Computed values

Co1 Nb6 Ru1 in Pm3̄ by r²SCAN -> Curie-Weiss temperature θ_CW -226 K